Computed values

[r2SCAN] AlGa2P2Sb (space group Cm), -2% biaxial strain in the (100) plane: atomic volume = 22.3 Å³/atom
[PET-OMat-S (machine-learned potential)] V2TaSn (space group Cmcm), -1.5% biaxial strain parallel to (001) (remark: without LO-TO splitting): maximum zone-center phonon frequency (no LO-TO splitting) = 291 cm^-1
[HSE12] Fe6SiGe2 (space group P-62m) (remark: doubtful: it relaxed to a cell whose proportions differ from the given one's by over 8%): magnetic moment = 1.97 Bohr magnetons per atom
[r2SCAN] SrVNO2 (space group Ima2): heat of formation = -2.31 eV per atom
[PBEsol] Cs2GeF4Br2 (space group I4/mmm): heat of formation = -2.28 eV per atom
[r2SCAN+SOC] Ti3IrRhIn3 (space group P-6): heat of formation = -0.59 eV per atom
[r2SCAN] L12 ZnPt3 (space group Pm-3m): softest optical mode frequency at q = 0 (negative if unstable) = 107.2 cm^-1
[HSE06] NbTiSb (space group P4/nmm): atomic volume = 18.7 Å³/atom